NaAuCl4 (C2/c) was studied in r²SCAN, where its volumetric mass density equals 3.841 g cm⁻³, its mean distance to the closest neighbouring atom equals 2.389 Å, its unit-cell parameter a equals 12.84 Å, its lattice parameter b equals 4.172 Å, its unit-cell parameter c equals 13.32 Å and its ∠(a, c) of the conventional cell equals 118.7 degrees.
C16H6F4N2O2 (P21/c) (at 6 GPa) was studied in HISS (remark: doubtful), where its directionally averaged hole effective mass (harmonic mean) equals 2.482 m₀.
Within MACE-MPA-0 (machine-learned potential), Zr8NiRuGa2 (P422) is found to have a C44 of 40.86 GPa, a polycrystalline Poisson's ratio ν (Hill average) of 0.344, a longitudinal sound speed in the polycrystalline material of 4.601 km/s, a shear sound speed (polycrystalline) of 2.246 km/s and a θD from the mean sound velocity of 277.0 K.
Within OFR2, Ba2SrScO6 (Fm-3m) (at 2 GPa) is found to have a volume per atom of 16.2 Å^3/atom.